Computed values

rev-vdW-DF2 gives CH2CH_ad → C2H2_ad + H_ad on the (010) facet of ScSi terminated by both Sc and Si (axis lengths c < a < b) (remark: not checked against measurements; the program warned about an electronic state) a reaction energy (each species adsorbed separately) of 0.09 eV.
r2SCAN on r2SCAN+rVV10 geometries predicts that the reaction Si-CH3 + HCl → Si-Cl + CH4 of one molecule with one Si-CH3 bond in organosilicate glass (SiCOH) with CH3/Si = 2/3 (Si27C18O45H54 model) (min. found across such bonds) (remark: the same calculation in r2SCAN+rVV10 missed its lab check on reaction energies; the glass is a bond-switching model) has a reaction energy (from the free gas and the empty glass, with the by-product removed to the gas, negative if favourable) of -1.15 eV.